When TiCr5Al2 (P-4m2) (same cell size and shape as TiCr5Ga2) is calculated with revTPSS, the density of states within about 0.2 eV of the Fermi level is 0.752 states/eV per atom.
We ran HSE06+D3 on C10H10F6IN2P (C2/m) (remark: doubtful) and found that its mean electron mass is 2.41 m_e.
When ordered InTe0.5Se0.5 (Fmmm) is calculated with GW (G0W0@HSE06), the calculated band gap is 0.6 eV.
We ran GGA-PBEsol on TiIrO3 (R-3m) (remark: doubtful) and found that its lattice constant c is 8.330 Å.
We ran vdW-DF2 on antifluorite dimagnesium germanide (Fm-3m) (under biaxial strain of +1% in the (111) plane) and found that its volume is 23 Å³/atom.
We ran GGA-PBEsol on ordered LuTe0.5S0.5 (P63/mmc) and found that its energy of formation is -1.6 eV/atom.
When Ba2CdB2O6 (R-3m) is calculated with HSE (remark: doubtful: it includes the strain energy of another functional's geometry), the energy of formation is -2.6 eV/atom.
We ran r²SCAN+rVV10 on CaIrIn (Pnma) and found that its calculated band gap is 0.0 eV.